Simulation summary

HSE run on Hf3Zr3PdSb2 [P31m], neutral antisite Pd on the Zr sublattice, calculated in a cell of 27 atoms finished: DOS within ~0.4 eV of E_F = 0.543 states/eV per atom
HSE06+D3(BJ) run on Hf2Zr2S5Se3 [Pm], neutral Se-site vacancy (site 3 of 3), 24-atom supercell, referenced to the pure elements (remark: doubtful: it includes the strain energy of another functional's geometry) finished: defect formation enthalpy ΔH_f = 4.15 eV
r²SCAN run on YZrMo4 [F-43m], neutral Y-site vacancy, 24-atom supercell, referenced to the pure elements finished: defect formation enthalpy ΔH_f = 4.92 eV
GGA-PBEsol run on MgPb2SSe2 [P3m1] finished: c33 = 91.93 GPa, c44 = 41.85 GPa, VRH Poisson's ratio = 0.287, polycrystalline P-wave velocity = 3.742 km/s, v_t (polycrystal) = 2.046 km/s, Debye temperature from elastic constants = 233.0 K
GGA-PBEsol run on BaSr2Mg2In2 [R-3m] finished: V/N = 34.4 Å^3/atom
SG4 run on BaSrCu2Si2 [P-3m1], (11-20) surface, 4.1 Å film finished: DOS within ~0.2 eV of E_F = 0.901 states/eV per atom
PBEsol+DMFT run on Fe5Al8 [I-43m] finished: largest long-lived d-shell local moment in the paramagnetic state = 1.309 Bohr magnetons, largest unscreened (instantaneous) d-shell local moment = 2.053 Bohr magnetons
HSEsol run on Ta2N [P-31m], Y at the Ta position, sublattice concentration 1/18 finished: DOS within ~0.4 eV of E_F = 0.222 states/eV per atom
r²SCAN run on Rb2LiTiCl6 [P-3m1] finished: harmonic average of the effective mass of holes over crystal directions = 3.482 m_0, largest atomic spin magnetic moment = 0.860 Bohr magnetons
PET-OMat-S (machine-learned potential) run on Mn2Fe3Ni3 [P4mm], Co at the Ni position (next to 4 Fe, 4 Mn and 4 Ni), sublattice concentration 1/12 finished: energy of substitution = 0.19 eV
PET-OMat-S (machine-learned potential) run on ordered Ta1.75Nb1.25Cr [P-43m] finished: v_t (polycrystal) = 1.527 km/s, Debye temperature from elastic constants = 202.4 K
HSE run on Ti6CuTe2(10-10) surface [P-62m], 12.2-Å-thick slab (remark: doubtful: it includes the strain energy of another functional's geometry) finished: specific surface energy = 1.52 J/m^2
r²SCAN run on IrRh2(001) surface [I41/amd], 17.1-Å-thick slab finished: specific surface energy = 3.00 J/m^2
GGA-PBEsol run on BaCa3Sr2Fe2O12 [P-4] (remark: doubtful) finished: magnetic moment per atom = 0.40 μ_B/atom
HSE run on HfPt2NiSi4 [Pm], Pd at the Pt position (9-fold site), sublattice concentration 1/8 finished: energy of substitution = 0.34 eV
LDA run on PtPd4Cu4 [I4/mmm], (100) surface, 8.0 Å film (remark: doubtful: it includes the strain energy of another functional's geometry) finished: specific surface energy = 2.26 J/m^2